DFT results

crystal	space group	case	functional	E_surf [J/m^2]
In3Se3Te	R-3	(11-23) slab, terminated by 2 Se over Se	r²SCAN+rVV10	0.34
CaGaN	P4/nmm	(001) slab, terminated by Ca over N	DFT-r2SCAN	0.91
Al2MgTe4	I-4	(100) slab, terminated by Te over half a layer of Te and MgAl2	r²SCAN+rVV10	0.57
CaIn4Ir	Pmma	(100) slab, terminated by half a layer of In over In and CaIrIn	DFT-r2SCAN	1.03
Heusler Co2NbSn	-	(111) slab, terminated by half a layer of Nb over Co	DFT-r2SCAN	2.23
cubic Laves phase Fe2Y	-	(100) slab, terminated by half a layer of Y over 2 Fe	DFT-r2SCAN	1.54
K2Mo2O7	P-1	(001) slab, terminated by O over K	DFT-r2SCAN	0.25
laurionite (ClHOPb)	-	(100) slab, terminated by PbH over O	DFT-r2SCAN	0.21